First-principles data

Ru monomer on Ta(110) with a quarter of the first-layer atoms replaced by Zn / transition-state theory on r2SCAN+rVV10 (remark: not checked against measurements; the added element's arrangement is assumed) / rate per path of hopping in the easiest direction (25 °C): 1.5e-08 s⁻¹ / rate per path of hopping in the easiest direction (100 °C): 0.00019 s⁻¹ / rate per path of hopping in the easiest direction (250 °C): 8.5 s⁻¹ / rate per path of hopping in the easiest direction (400 °C): 3300 s⁻¹